Simulation summary

Crystal; Space group; System; Theory; Remark; Result
monoclinic CdSnSi2O6; C2/c; +1.2% biaxial strain in the (001) plane; PBEsol; -; V/N 13 Å³/atom
orthorhombic lead indium niobium oxide (Pb2InNbO6); Pmm2; -; PBE; doubtful: it includes the strain energy of another functional's geometry; formation energy -1.8 eV per atom
NbMoN2; Imm2; -; r2SCAN; -; electronic density of states near the Fermi level (within about 0.2 eV) 0.362 states/eV per atom
trigonal strontium calcium niobium oxide (Sr3CaNb2O9); P-3m1; -; r2SCAN+rVV10; -; conduction-band effective mass 0.73 m₀